Calculated properties

## AlAgSe₂O₈ in No. 12, substitutional indium impurity at the aluminum site, sublattice concentration 1/4
hybrid DFT (HSE06) results
remark: doubtful: it includes the strain energy of another functional's geometry
substitution energy: 3.75 eV

## TlNbOBr4 in C2, sheet, 2 layers
rVV10 results
hole mass (harmonic mean over directions): 0.542 m_e

## ZrIn₂I₆ in No. 148, two-dimensional structure, 4L
DFT (r2SCAN) results
electron affinity: 4.18 eV

## ordered Ga₀.₅Al₀.₅Sb in No. 122
BLYP results
mean electron mass: 0.04 electron masses